First-principles data

Q: What does hybrid DFT (HSE06) give for rhombohedral Mn$_{4}$CoTe$_{6}$ (space group R-3) (remark: doubtful: the reference from which the result counts may be unsound)?
A: The Co$_{5}$Te$_{6}$–Mn$_{5}$Te$_{6}$ mixing energy (R-3 endmembers as reference) is -37.29 meV atom⁻¹.

Task: estimate the DFT (r2SCAN) result for a neutral missing zinc atom (site 2 of 2) in rhombohedral CuZn$_{2}$GaSe$_{4}$ (space group R3m) (32-atom cell) (remark: doubtful: the average over energy may be far from the value at the Fermi level itself, and can even change the other way).
Answer: DOS near E$_{F}$ (about ±0.4 eV) 0.147 states/eV per atom

Q: What does hybrid DFT (HSE06) give for substitutional magnesium on the strontium site (8-fold site) in monoclinic Sr$_{3}$WO$_{6}$ (space group P2$_{1}$/c) (16.7% Mg)?
A: The calculated maximum bandgap in the neighbourhood of the Fermi energy is 4.624 eV and the calculated energy of the lowest unoccupied state relative to the highest occupied state is 4.624 eV.

Task: estimate the DFT (PBEsol) result for rhombohedral RbAgF$_{2}$ (space group R-3m).
Answer: calculated maximum bandgap in the neighbourhood of the Fermi energy 2.745 eV and calculated energy of the lowest unoccupied state relative to the highest occupied state 2.745 eV

Q: What does SCAN+rVV10 give for tetragonal Sc$_{4}$ZrAg$_{5}$ (space group P4/mmm) (remark: doubtful: it includes the strain energy of another functional's geometry)?
A: The formation energy from the elements is -0.30 eV atom⁻¹.

Task: estimate the HSE12s result for a neutral Mo-on-Ta antisite (site 2 of 8) in Ta11Mo5 (space group Pm) (32-atom cell).
Answer: DOS near E$_{F}$ (about ±0.4 eV) 0.858 states/eV per atom

Task: estimate the DFT (r2SCAN) result for the (11-20) surface plane of trigonal RaCoO$_{6}$At (space group P312) (5.2 Å film).
Answer: surface formation energy 0.57 J/m^2

Q: What does DFT (r2SCAN) give for triclinic FePdNi$_{3}$ (space group P-1)?
A: The net magnetization is 1.10 Bohr magnetons per atom.

Q: What does SG4 give for tetragonal Zr$_{4}$TiZn (space group P4/mmm)?
A: The DOS near E$_{F}$ (about ±0.2 eV) is 1.318 states/eV per atom.

Task: estimate the DFT (PBEsol) result for the (100) surface plane of monoclinic Ba$_{2}$CoB$_{2}$O$_{6}$ (space group C2/m) (8.3 Å film) (remark: not the ground state).
Answer: ionization potential (IP) 2.60 eV

Task: estimate the LAK result for orthorhombic Mg$_{2}$SeS (space group Fmm2).
Answer: calculated band gap 3.33 eV

Q: What does N12-SX give for the (110) surface of MgScGa (space group F-43m) (9.0 Å film)?
A: The calculated direct gap E$_{g}$,dir is 0.367 eV.

Q: What does DFT (PBEsol) give for a two-dimensional crystal of Hf$_{4}$S$_{4}$TeSe$_{3}$?
A: The harmonic average of the effective mass of holes over crystal directions is 0.190 m_0.

Task: estimate the DFT (LDA) result for hexagonal MgPbSSe (space group P-6m2).
Answer: calculated maximum bandgap in the neighbourhood of the Fermi energy 0.630 eV and calculated energy of the lowest unoccupied state relative to the highest occupied state 0.630 eV

Q: What does vdW-DF-C09 give for substitutional phosphorus on the selenium site (next to 1 Nb and 2 Ti) in a sheet of Nb$_{2}$TiSe$_{6}$ (1 in 18)?
A: The DOS near E$_{F}$ (about ±0.4 eV) is 0.493 states/eV per atom.

Task: estimate the EV93 result for substitutional gallium on the mercury site (site 1 of 2) in monoclinic Hg$_{3}$ZrSe$_{2}$Cl$_{6}$ (space group P2$_{1}$/c) (8.33% Ga).
Answer: total magnetization of the cell 1.03 μ_B and largest local spin magnetic moment μ$_{spin}$ 0.298 μ_B